{"formula": "gaseous SiMe(iBu)", "case": "name: isobutyl(methyl)silicon", "xc": "ωB97M-V//ωB97X-D3(BJ)", "remark": "not checked against measurements", "adiabatic ionization energy [eV]": 7.42}
{"formula": "gaseous BH(NMe2)2", "case": "name: bis(dimethylamino)borane", "xc": "r²SCAN-D4//ωB97X-D3(BJ)", "remark": "not checked against measurements", "adiabatic ionization energy [eV]": 7.26}